DFT results

Sn→Al substitution (Sn in place of Al) at the Σ3 (112)[1-10] symmetric tilt GB in CsCl-structure NiAl, 1 solute atom per 0.80 nm² by GGA-PBEsol (remark: not checked against measurements) -> Rice-Wang change in work of separation per solute atom, solute at its most stable site on either fracture surface (negative if embrittling) -1.57 eV
single platinum adatom on one pseudomorphic layer of Pt on Ru(0001) by RPBE (remark: not checked against measurements; the added element's arrangement is assumed) -> activation energy for adatom hopping along the easiest direction 0.164 eV